Simulation summary

## C on Si's site near the interface of SiO2 on Si(001) (model 3), 1.4 Å into the amorphous SiO2 from interface 2, at a site bonded to 4 O
TASK results
remark: one site in one model; one charge is only metastable; the same calculation in HSE06 missed its lab check
ε(0/-1) − E_VBM, Si: 2.21 eV